Computed values

With rVV10, we obtain for Sn2TiS2Se4 in P-3m1 (+3% biaxial strain in the (0001) plane, other dimensions held) (remark: doubtful: the gap is so narrow that the bands may be crossed or inverted) a calculated minimum direct energy gap of 0.179 eV.
Calculations on zinc telluride in R3m, No. 160 with hybrid DFT (HSE06) yield a calculated minimum direct energy gap of 2.389 eV. Measurements on ZnTe (F-43m) find a band gap of 2.2 eV (approximate).